Compound  Space group  Theory  Energy of formation [eV per atom]
CsCdAlSe3  P222_1, No. 17  r²SCAN  -1.1
Fe3Zn  P4/mmm, No. 123  r²SCAN  0.0
KNbO2  P6_3/mmc, No. 194  GGA-PBE  -2.1
LaAuSn  P6_3/mmc, No. 194  r²SCAN  -0.9
RbLi4F5  Amm2, No. 38  GGA-PBE  -2.9
IrInSn  F-43m  r²SCAN  -0.3
LiTa2MoH6  C2/m, No. 12  r²SCAN  -0.1
V3O2F4  C2, No. 5  r2SCAN+rVV10  -3.0
aluminum  -  GGA-PBE  0.0
Rb3Ag2O4  Cmcm, No. 63  r²SCAN  -0.9
ZnIn2Cl4  P2_1, No. 4  GGA-PBE  -1.0
Rh3Ge  Pm-3m, No. 221  r²SCAN  -0.2
Cs3AgO2  C2/c, No. 15  r²SCAN  -1.0
FeGaF6  R-3, No. 148  r2SCAN+U  -2.8
Zr2Re3Os  P6_3/mmc, No. 194  GGA-PBE  -0.4
Sr2TiRuO6  I4/m, No. 87  r2SCAN+U  -2.8
Cd3GaSb3  Pnma  r2SCAN+rVV10  0.0
A15 Nb3Si  Pm-3n, No. 223  GGA-PBE  -0.4
Fe2WO6  P4_2/mmc, No. 131  GGA-PBE  -1.5
HgGa2O4  Fd-3m, No. 227  r2SCAN+rVV10  -1.6
K4ZnTlP3  P-6, No. 174  r²SCAN  -0.3
CsInSn2Te6  P1, No. 1  r2SCAN+rVV10  -0.5
AgCdF4  P2_1/c, No. 14  r²SCAN  -1.9
anhydrous alum KTi(SO4)2  -  r2SCAN+U  -2.1